First-principles data

| Formula | System | Method | r(W-O) at the TS, bond formed [angstrom] | W-O interatomic distance at the saddle point, shorter of two bonds the reaction breaks [angstrom] | W–O distance at the saddle point, longer of two bonds broken by the reaction [angstrom] | Lower bound for the TS imaginary mode (magnitude) [cm^-1] |
|---|---|---|---|---|---|---|
| W(110) with 3.5 O per nm² on its terrace | etch step *WO2 + *O → WO3(g) (the W is an adatom, and takes O from the terrace), 1.13 nm² cell | r2SCAN+rVV10 | 2.99 | 1.96 | 2.67 | 197 |